First-principles data

At the DFT-PBEsol level, Cr2YSi2 (space group I4/mmm) (-1% biaxial strain in the (001) plane) shows a net magnetization of 0.0 μB per atom. At the DFT-r2SCAN level, ZnCd6S3Te4 (space group R3m) shows a formation energy of -0.6 eV atom⁻¹.